Calculated properties

According to LDA, a 2D slab of Pt4SeS5Te2 (remark: doubtful: it includes the strain energy of another functional's geometry) has a formation energy of -0.37 eV per atom.

At the optB88-vdW level, iridium platinum silicide (IrPtSi2) (No. 11) (remark: doubtful: it includes the strain energy of another functional's geometry) shows a formation energy of -0.63 eV per atom.

At the PBE+rVV10L level, zincite (zinc monoxide) (remark: doubtful: it includes the strain energy of another functional's geometry) shows a formation energy of -1.47 eV per atom. As measured, it has a formation enthalpy of -350.5 kJ/mol (wurtzite, 298.15 K).

At the PBE level, MgGeTe3 (No. 6) (remark: doubtful: it includes the strain energy of another functional's geometry) shows a formation energy of -0.26 eV per atom.

At the r²SCAN+D3(BJ) level, MgCdSn2Si4O12 (No. 5) (remark: doubtful: it includes the strain energy of another functional's geometry) shows a formation energy of -2.54 eV per atom.

At the r²SCAN+D3(BJ) level, HfZrCN (No. 31) (remark: doubtful: it includes the strain energy of another functional's geometry) shows a formation energy of -1.42 eV per atom.

According to PET-OMat-S (machine-learned potential), Hf4Zr2C5N (No. 6) has a formation energy of -1.16 eV per atom.

According to PBE, W2Ag (Fmmm) has a formation energy of 0.43 eV per atom.

According to LDA, cadmium tin oxide (CdSn3O4) (No. 38) has a formation energy of -1.25 eV per atom.

According to PBEsol, zinc cadmium indium oxide (ZnCdIn4O8) (No. 216) has a formation energy of -1.55 eV per atom.

According to PBE, Y2ScAl2In3N8 (No. 35) has a formation energy of -0.65 eV per atom.

According to PBEsol, CaZn2AsSb (No. 156) has a formation energy of -0.52 eV per atom.

At the PET-OMat-S (machine-learned potential) level, pyrite-type palladium diarsenide shows a formation energy of -0.32 eV per atom.

According to PBE+D3(BJ), Mg3ZnO4 (P4/mmm) (remark: doubtful: it includes the strain energy of another functional's geometry) has a formation energy of -2.39 eV per atom.

According to PBE, iron nickel oxide (Fe3NiO4) (No. 221) has a formation energy of -0.79 eV per atom.

At the LDA level, a 2D slab of Sn2SiGeSe6S2 (remark: doubtful: it includes the strain energy of another functional's geometry) shows a formation energy of -0.26 eV per atom.